Calculated properties

Formula  Symmetry  Case  Functional  Remark  Result
Ti2GaSb3  P-4m2  -  r2SCAN  -  density of states within about 0.2 eV of the Fermi level 0.436 states/eV per atom
anti-CdI2-type Ta₂C  -  -  PBEsol  -  density of states within about 0.2 eV of the Fermi level 0.237 states/eV per atom; mean Fermi velocity 4.457 10⁵ m/s
Hf2 S1  P6₃/mmc, #194  (101̄0) in-plane biaxial strain of +2.4%  HSE06  doubtful  density of states within about 0.2 eV of the Fermi level 0.394 states/eV per atom
V3 W1 Zr2  R3̄m, #166  keeping the Zr₂WMo₃ lattice  vdW-DF2  -  density of states within about 0.2 eV of the Fermi level 2.177 states/eV per atom
Lu2ZrInO  P4/mmm  on the lattice of Y2ZrInO  AM05  -  density of states within about 0.2 eV of the Fermi level 0.734 states/eV per atom
ordered Ta₀.₅Nb₀.₅MoP₂  Pmm2, #25  -  LDA  -  density of states within about 0.2 eV of the Fermi level 0.407 states/eV per atom
Co1 Nb1 Si2 Ti1  I4̄m2, #119  at 7.5 GPa  PBEsol  -  density of states within about 0.2 eV of the Fermi level 0.899 states/eV per atom; spin polarisation near the Fermi level 8.87 %; largest spin moment on one atom 0.977 μB
LaPdAl  P-6m2  -  PBEsol  -  density of states within about 0.2 eV of the Fermi level 0.904 states/eV per atom; mean Fermi velocity 4.084 10⁵ m/s; shear modulus (Hill average) 10.31 GPa; Young's modulus (Hill average) 29.60 GPa; elastic constant C11 111.2 GPa; elastic constant C12 103.1 GPa
Au1 Ca1 Cu1 Si2  I4̄m2, #119  keeping the CaNiCuSi₂ lattice  SOGGA11  -  density of states within about 0.2 eV of the Fermi level 0.286 states/eV per atom
Mg4AuTl  I422  -  r2SCAN  -  density of states within about 0.2 eV of the Fermi level 0.319 states/eV per atom
Au1 La2  R3̄m, #166  keeping the La₂Rh lattice  vdW-DF3-opt2  -  density of states within about 0.2 eV of the Fermi level 1.142 states/eV per atom; mean Fermi velocity 3.380 10⁵ m/s
ordered Y₂In₀.₅Al₀.₅  P6̄m2, #187  keeping the Sc₄InAl lattice  LDA  -  density of states within about 0.2 eV of the Fermi level 1.340 states/eV per atom
TiSe2  R-3m  -  LDA  -  density of states within about 0.2 eV of the Fermi level 0.317 states/eV per atom; mean Fermi velocity 3.692 10⁵ m/s
Au1 Sn1 Sr1 Zn2  Imm2, #44  -  HSE06  -  density of states within about 0.2 eV of the Fermi level 0.387 states/eV per atom
Al5 Ta3  Cmmm, #65  -  LDA  -  density of states within about 0.2 eV of the Fermi level 0.505 states/eV per atom
ordered TiS₀.₅Se₀.₅Te  P3m1, #156  -  vdW-DF-C09  -  density of states within about 0.2 eV of the Fermi level 0.459 states/eV per atom
Al4 Co5 Ge1  P4/mmm, #123  uniaxial strain ε = +0.5% along [001]  LDA  -  density of states within about 0.2 eV of the Fermi level 0.635 states/eV per atom; spin polarisation near the Fermi level 13.83 %; largest spin moment on one atom 0.429 μB
N2 Y1  C2/c, #15  keeping the LaN₂ lattice  HSE06  -  density of states within about 0.2 eV of the Fermi level 0.320 states/eV per atom
Mo2 O6 Ta1 Ti1  R3, #146  keeping the TiVMo₂O₆ lattice  SOGGA  -  density of states within about 0.2 eV of the Fermi level 0.682 states/eV per atom
SrCaCu2  Amm2  -  PBEsol  -  density of states within about 0.2 eV of the Fermi level 0.550 states/eV per atom; mean Fermi velocity 5.120 10⁵ m/s; shear modulus (Hill average) 17.89 GPa; Young's modulus (Hill average) 45.76 GPa; Drude plasma energy (mean over directions) 4.408 eV; resistivity times mean free path, ρλ (mean over directions) 15.41 10⁻¹⁶ Ω m²
Y3SbTe2  P-3m1  on the lattice of In3SbTe2  rMS-RPBEl  -  density of states within about 0.2 eV of the Fermi level 0.479 states/eV per atom
Ga1 Sn3 Sr1  I4mm, #107  -  PBEsol  -  density of states within about 0.2 eV of the Fermi level 0.413 states/eV per atom; elastic constant C11 61.59 GPa; elastic constant C12 53.68 GPa; elastic constant C13 29.72 GPa; elastic constant C33 70.98 GPa; elastic constant C44 10.50 GPa
Ag1 Ge2 In1 O6  R3, #146  -  r²SCAN+rVV10  -  density of states within about 0.2 eV of the Fermi level 0.160 states/eV per atom
B1 Hf4 N3  Pm3̄m, #221  -  HSE06  -  density of states within about 0.2 eV of the Fermi level 0.210 states/eV per atom
WAg2Cu  I4/mmm  -  vdW-DF2  -  density of states within about 0.2 eV of the Fermi level 0.892 states/eV per atom; mean Fermi velocity 2.733 10⁵ m/s
SrCuAg  P-6m2  -  mBEEF  -  density of states within about 0.2 eV of the Fermi level 0.393 states/eV per atom
La4N3  Pm-3m  on the lattice of Y4N3  SCAN+rVV10  -  density of states within about 0.2 eV of the Fermi level 0.348 states/eV per atom
Al4 As2 In1 N3  I4̄m2, #119  -  r2SCAN  -  density of states within about 0.2 eV of the Fermi level 0.061 states/eV per atom
Ge2 Ta2 V1 Zr1  I4mm, #107  -  r²SCAN+SOC  -  density of states within about 0.2 eV of the Fermi level 0.442 states/eV per atom
HfGaAl  P4/nmm  -  LAK  -  density of states within about 0.2 eV of the Fermi level 0.354 states/eV per atom
In4 N1 Sb3  Cm, #8  -  PBEsol  -  density of states within about 0.2 eV of the Fermi level 0.201 states/eV per atom
Au1 Ca1 Si1 Zn2  I4mm, #107  -  HSE12s  -  density of states within about 0.2 eV of the Fermi level 0.275 states/eV per atom